Computed values

According to BEEF-vdW, BaZn [P63/mmc] has a DOS within ~0.2 eV of E$_{F}$ of 0.821 states/eV per atom.

At the PBEsol level, BaMg$_{3}$La$_{2}$ [P4/mmm] shows a DOS within ~0.2 eV of E$_{F}$ of 0.926 states/eV per atom, a Voigt–Reuss–Hill shear modulus of 17.53 GPa, an E$_{VRH}$ of 43.57 GPa, a C11 of 38.33 GPa, a C12 of 21.76 GPa and a C13 of 23.74 GPa.

According to HSE06, the (11$\bar{2}$0) face of Ru$_{6}$Pt [R$\bar{3}$m] (4.0 Å film) (remark: doubtful) has a DOS within ~0.2 eV of E$_{F}$ of 0.734 states/eV per atom.

At the BEEF-vdW level, Mn$_{3}$Co$_{5}$Ni$_{2}$ [P4/mmm] (remark: not the ground state) shows a DOS within ~0.2 eV of E$_{F}$ of 1.322 states/eV per atom, a spin polarization P close to the Fermi level of -5.69 % and a maximum spin magnetic moment on a single atom of 1.796 μB.

At the r2SCAN level, a (101) slab of CrAl$_{4}$ (about 12 Å thick ({215} on the underlying tetragonal axes)) shows a DOS within ~0.2 eV of E$_{F}$ of 0.463 states/eV per atom, a spin polarization P close to the Fermi level of -28.35 % and a maximum spin magnetic moment on a single atom of 3.324 μB.

At the LDA level, the (0001) surface of Fe3Ir [R-3m] (3.4 Å film) shows a DOS within ~0.2 eV of E$_{F}$ of 1.372 states/eV per atom, a spin polarization P close to the Fermi level of -19.52 % and a maximum spin magnetic moment on a single atom of 2.843 μB.

At the TM level, the (100) face of Ca$_{2}$Au$_{2}$Cu [Immm] (6.3 Å film) (remark: doubtful) shows a DOS within ~0.2 eV of E$_{F}$ of 0.601 states/eV per atom.

At the HSE06 level, the (110) surface of Co2PtNi2Al5 [P4/mmm] (4.0 Å film) shows a DOS within ~0.2 eV of E$_{F}$ of 0.380 states/eV per atom.

At the HSE06 level, the (100) surface of BaSr2Ga2Si2 [Immm] (10.4 Å film) shows a DOS within ~0.2 eV of E$_{F}$ of 0.572 states/eV per atom.

According to r2SCAN, TaVMo [P4/nmm] has a DOS within ~0.2 eV of E$_{F}$ of 1.045 states/eV per atom.

According to HSEsol, Ni$_{2}$Cu [C2/c] (remark: doubtful: the cells may be in different spin or electronic states, so their differences needn't come from the stated change) has a DOS within ~0.2 eV of E$_{F}$ of 0.326 states/eV per atom, a spin polarization P close to the Fermi level of -28.64 % and a maximum spin magnetic moment on a single atom of 0.911 μB.

According to PBEsol, the (11$\bar{2}$0) face of HfPdNiAl [P$\bar{6}$m2] (10.4 Å film) has a DOS within ~0.2 eV of E$_{F}$ of 0.653 states/eV per atom.